[DD-PBE0 on HSE06 geometries] m-hafnia, complex formed by a Sc substitutional on Hf and a Zr substitutional on Hf, charge 0, spin 1/2, about C1 symmetry, nucleus: Sc with 7 O at 2.06 to 2.33 Å, part of the defect, 2.19 Å from the atom with the most spin (remark: not checked against measurements): ⁴⁵Sc quadrupolar coupling constant CQ = -12.5 MHz
[DFT-HSE06] ordered Hf0.5Zr0.5O2 (Pc, no. 7), Sc substitutional on Hf, polar orthorhombic phase, Hf and Zr in alternate (001) planes, charge 0, spin 1/2, about C1 symmetry, nucleus: Sc with 7 O at 2.11 to 2.32 Å, part of the defect, 2.16 Å from the atom with the most spin (remark: not checked against measurements; a lower, rearranged state exists): ⁴⁵Sc quadrupolar coupling constant CQ = 9.20 MHz, electric field gradient asymmetry parameter = 0.84